DFT results

According to r²SCAN+rVV10, a Si atom (in SiH3; bonded to 3 H, and to 4 Cu of the surface; one of 2 alike) of reacted Si2H6 (split into 2 × SiH3 (on Cu)) on clean Cu(100) (coverage 0.99 × 10¹⁴ cm⁻²) (remark: other products may be lower) has a shortest bond length Si-H of 1.49 Å, a longest bond length Si-H of 1.62 Å, a shortest bond length Si-Cu (to the surface) of 2.39 Å, a longest bond length Si-Cu (to the surface) of 2.44 Å and a height above the adsorbate-free surface's top heavy atom of 1.6 Å.